Q: What does DFT-HSE06 give for RhPt2Zn (P4/mmm)?
A: The bulk modulus is 233 GPa.

Q: What does DFT-PBEsol give for Au3Sn2Pb (R32)?
A: The bulk modulus is 85 GPa.

Task: estimate the DFT-PBEsol result for BaPbGe2O6 (Fm-3m).
Answer: bulk modulus 170 GPa

Q: What does DFT-PBEsol give for CsCl-type YAu?
A: The bulk modulus is 96 GPa.

Q: What does DFT-PBEsol give for Ba3MgTe4 (Pm-3m)?
A: The bulk modulus is 34 GPa.

Q: What does DFT-PBEsol give for Mo2PtNi (Pmmm)?
A: The bulk modulus is 281 GPa.

Q: What does DFT-PBEsol give for AlInSi2O7 (C2)?
A: The bulk modulus is 173 GPa.

Q: What does DFT-HSE06 give for In2AlNP2 (I-4m2)?
A: The bulk modulus is 95 GPa.